DFT results

[r²SCAN+rVV10] a free-standing (100) film of 8 cation layers cut from tetragonal (P42/nmc) Hf0.5Zr0.5O2, indexed on a 3.6 × 3.6 × 5.2 Å cell, Hf and Zr in alternate planes, with 3 × (O replaced by 2 F) on each face per 37 Å² cell (remark: not checked against measurements; the bare film is only metastable; it may have no barrier to the lower form; only metastable): reaction energy ΔEr of the pristine film with HF, releasing H2O, per O replaced by 2 F (negative if favourable) = -2.089 eV, change in ionization potential relative to the bare film (from the bulk VBM, averaged over both surfaces) = 2.72 eV
[PBEsol on r²SCAN+rVV10 geometries] a free-standing (101) film of 5 cation layers cut from tetragonal (P42/nmc) HfO2, indexed on a 3.6 × 3.6 × 5.2 Å cell, with 2 × (O replaced by NH) on each face per 45 Å² cell (remark: not checked against measurements; the bare film is only metastable; it may have no barrier to the lower form; only metastable): surface functionalization energy per O replaced by NH (from the bare film, reactant NH3, byproduct H2O, negative if downhill) = 0.895 eV
[r²SCAN on r²SCAN+rVV10 geometries] slab model of the orthorhombic Pca21 ZrO2 (101) surface (free-standing, 12 cation layers), P ∥ c, 1×2 cell, 1 O²⁻ moved (P− face → P+ face) per 74 Å² (remark: not checked against measurements; rough, as the bare film leaves this phase): energy change ΔE on adding charges to the faces of the bare film, per pair (negative if exothermic) = 0.388 eV